First-principles data

## ZrTaSn₂Se₈ [No. 10], neutral zirconium self-interstitial, 36-atom host supercell
HISS results
D(E) averaged from about 0.4 eV below to about 0.4 eV above E_F: 0.257 states/eV per atom

## Ti₅Pt [No. 65]
MS-B86bl results
D(E) averaged from about 0.4 eV below to about 0.4 eV above E_F: 1.270 states/eV per atom

## Ta₄MoSi₃C₈ [No. 156]
r²SCAN+D3(BJ) results
D(E) averaged from about 0.4 eV below to about 0.4 eV above E_F: 0.401 states/eV per atom

## ZrNbAl₄ [No. 216], neutral missing aluminum atom, 24-atom host supercell
DFT-PBEsol results
D(E) averaged from about 0.4 eV below to about 0.4 eV above E_F: 0.335 states/eV per atom

## MgTiTa [No. 129], substitutional tungsten impurity at the tantalum site, 1 out of 8
r²SCAN+SOC results
D(E) averaged from about 0.4 eV below to about 0.4 eV above E_F: 0.891 states/eV per atom

## Sn5Ge6Si5 [P3m1], neutral Ge vacancy (site 1 of 6), 64-atom cell
DFT-HSE06 results
D(E) averaged from about 0.4 eV below to about 0.4 eV above E_F: 0.111 states/eV per atom

## La₃IrO₇ [No. 63]
r²SCAN+rVV10 results
D(E) averaged from about 0.4 eV below to about 0.4 eV above E_F: 0.221 states/eV per atom
spin polarization ratio near the Fermi energy: -78.42 %
largest local spin magnetic moment μ_spin: 0.954 Bohr magnetons

## WSi₄C₅ [No. 160], substitutional vanadium impurity at the tungsten site, 1 out of 4
mBEEF results
D(E) averaged from about 0.4 eV below to about 0.4 eV above E_F: 0.201 states/eV per atom

## MgYIn [No. 157]
SOGGA results
D(E) averaged from about 0.4 eV below to about 0.4 eV above E_F: 0.354 states/eV per atom

## NiAs-type scandium monotelluride [No. 194], substitutional tungsten impurity at the scandium site, with 5.56% tungsten
rev-vdW-DF2 results
D(E) averaged from about 0.4 eV below to about 0.4 eV above E_F: 0.827 states/eV per atom

## TiIr5 [Cmmm], neutral Ir vacancy (site 3 of 3), 36-atom cell
HSE12s results
D(E) averaged from about 0.4 eV below to about 0.4 eV above E_F: 0.608 states/eV per atom

## MnAu2 [Pnma], Zn substituting for Mn, 1 in 8
HISS results
D(E) averaged from about 0.4 eV below to about 0.4 eV above E_F: 0.263 states/eV per atom
spin polarization ratio near the Fermi energy: -1.91 %
total spin magnetic moment of the cell: 4.522 Bohr magnetons
largest local spin magnetic moment μ_spin: 4.581 Bohr magnetons